DFT results

- Sc3AlN4 (space group R-3m), -2% uniaxial strain along [11-20]: PET-OMAD-S (machine-learned potential) elastic strain energy 5.207 meV/atom, σ (uniaxial, tension positive) -8.109 GPa
- ZnTe, under biaxial strain of +0.8% in the (001) plane: GGA-PBEsol elastic strain energy 0.639 meV/atom, average in-plane normal stress (+ tensile, − compressive) 0.519 GPa
- trigonal Al2NP (space group P3m1), +2% equibiaxial strain in (0001), other strain components zero: DFT-LDA elastic strain energy 9.243 meV/atom, average in-plane normal stress (+ tensile, − compressive) 5.123 GPa
- rhombohedral Fe2Co4InAl (space group R-3m), under biaxial strain of +1.2% in the (0001) plane: SevenNet-l3i5 (machine-learned potential) elastic strain energy 3.865 meV/atom, average in-plane normal stress (+ tensile, − compressive) 4.090 GPa
- monoclinic Pb2SO5 (space group C2/m), under biaxial strain of -1% in the (001) plane: GGA-PBE elastic strain energy 0.961 meV/atom, average in-plane normal stress (+ tensile, − compressive) -0.825 GPa
- In2AsP (space group P3m1), +1% biaxial strain in the (0001) plane: PET-OMat-S (machine-learned potential) elastic strain energy 2.011 meV/atom, average in-plane normal stress (+ tensile, − compressive) 1.134 GPa
- KNa3In2Al2 (space group P-4m2), +0.5% uniaxial strain along [110]: MACE-MPA-0 (machine-learned potential) elastic strain energy 0.043 meV/atom, σ (uniaxial, tension positive) 0.107 GPa
- rhombohedral KNbO3, under biaxial strain of +1% in the (0001) plane: DFT-LDA elastic strain energy 2.456 meV/atom, average in-plane normal stress (+ tensile, − compressive) 3.116 GPa
- cubic SiGe3C4 (space group P-43m), uniaxial strain ∥ [001]: +2%, transverse dimensions constant: SevenNet-0 (machine-learned potential) elastic strain energy 4.010 meV/atom, σ (uniaxial, tension positive) 5.367 GPa
- InGaAl2O6 (space group R3), +0.8% biaxial strain in the (0001) plane: GGA-PBE elastic strain energy 1.651 meV/atom, average in-plane normal stress (+ tensile, − compressive) 3.581 GPa
- InGaP2 (space group P3m1), +4.5% biaxial strain in the (0001) plane: PET-OMat-S+D3(BJ) (machine-learned potential) elastic strain energy 40.59 meV/atom, average in-plane normal stress (+ tensile, − compressive) 5.857 GPa
- orthorhombic In3GaP4 (space group Amm2), sheared by +2.25% between the [100] and [010] axes: GGA-PBEsol elastic strain energy 0.908 meV/atom, shear stress component 0.536 GPa
- tetragonal HfTi2N3 (space group I4/mmm), under biaxial strain of +2.4% in the (100) plane: SevenNet-0 (machine-learned potential) elastic strain energy 15.65 meV/atom, average in-plane normal stress (+ tensile, − compressive) 10.18 GPa
- rhombohedral Ge3Si (space group R3m), sheared by +2.4% between the [0001] and [11-20] axes: GGA-PBEsol elastic strain energy 1.881 meV/atom, shear stress component 1.131 GPa
- trigonal In3P2As (space group P3m1), under biaxial strain of -1% in the (0001) plane: DFT-LDA elastic strain energy 2.539 meV/atom, average in-plane normal stress (+ tensile, − compressive) -1.445 GPa
- orthorhombic SiGe7 (space group Pmm2), sheared by +1.5% between the [100] and [010] axes: Tersoff (force field) elastic strain energy 0.717 meV/atom, shear stress component 0.685 GPa
- monoclinic CoAu2Cu (space group C2/m), under biaxial strain of -1% in the (100) plane: EAM (force field) elastic strain energy 2.296 meV/atom, average in-plane normal stress (+ tensile, − compressive) -2.618 GPa
- orthorhombic Ga3AlN4 (space group Pmc21), uniaxially strained by -1.5% along [100]: GFN1-xTB (tight binding) elastic strain energy 1.295 meV/atom, σ (uniaxial, tension positive) -2.167 GPa
- MnBi2S4, sheet, +1% biaxial strain in its plane: MACE-MPA-0 (machine-learned potential) elastic strain energy 1.373 meV/atom, mean in-plane stress (σ_xx + σ_yy)/2 (negative in compression) 1.122 N/m
- Ni4Al2BiSb (space group Pm), -1% uniaxial strain along [001]: PET-OMat-S (machine-learned potential) elastic strain energy 0.435 meV/atom, σ (uniaxial, tension positive) -0.907 GPa
- tetragonal BaMnSb2 (space group I4/mmm), under biaxial strain of +1% in the (001) plane: PET-OMat-S (machine-learned potential) elastic strain energy 0.831 meV/atom, average in-plane normal stress (+ tensile, − compressive) 0.429 GPa
- rhombohedral Al2O3 (space group R-3), sheared by +3% between the [1-100] and [0001] axes: RPBE elastic strain energy 2.376 meV/atom, shear stress component 2.609 GPa
- monoclinic GeSi5N8 (space group Pm), under biaxial strain of -1.6% in the (010) plane: GFN1-xTB (tight binding) elastic strain energy 7.219 meV/atom, average in-plane normal stress (+ tensile, − compressive) -6.333 GPa
- rhombohedral InGa3O6 (space group R3), under biaxial strain of -2.4% in the (0001) plane: GGA-PBEsol elastic strain energy 16.93 meV/atom, average in-plane normal stress (+ tensile, − compressive) -10.73 GPa
- scheelite HfGeO4, uniaxially strained by -0.5% along [100]: GGA-PBE elastic strain energy 0.287 meV/atom, σ (uniaxial, tension positive) -1.547 GPa
- tetragonal SnPb2S3 (space group I4/mmm), uniaxial strain ∥ [001]: +1.5%, transverse dimensions constant: AM05+SOC elastic strain energy 2.271 meV/atom, σ (uniaxial, tension positive) 1.904 GPa
- orthorhombic Pb3HfNb2O9 (space group Cmmm), uniaxially strained by +2% along [010]: SevenNet-0 (machine-learned potential) elastic strain energy 2.136 meV/atom, σ (uniaxial, tension positive) 2.460 GPa
- monoclinic Ta3VO10 (space group Pm), uniaxial strain ∥ [100]: +2%, transverse dimensions constant: r2SCAN meta-GGA elastic strain energy 4.003 meV/atom, σ (uniaxial, tension positive) 4.819 GPa
- tetragonal Rb2FBr (space group P4/mbm), uniaxially strained by +0.5% along [100]: GGA-PBE elastic strain energy 0.066 meV/atom, σ (uniaxial, tension positive) 0.119 GPa
- Sc2InAlN4 (space group R-3m), +2.4% biaxial strain in the (0001) plane, other dimensions held: PET-OMat-S+D3(BJ) (machine-learned potential) elastic strain energy 19.14 meV/atom, average in-plane normal stress (+ tensile, − compressive) 11.28 GPa
- tetragonal Zr2GeSiO8 (space group I-4), under biaxial strain of -1.5% in the (110) plane: GGA-PBE elastic strain energy 5.448 meV/atom, average in-plane normal stress (+ tensile, − compressive) -5.287 GPa
- trigonal WMoS3Se (space group P3m1), under biaxial strain of -1.5% in the (0001) plane: rev-vdW-DF2 elastic strain energy 7.247 meV/atom, average in-plane normal stress (+ tensile, − compressive) -4.224 GPa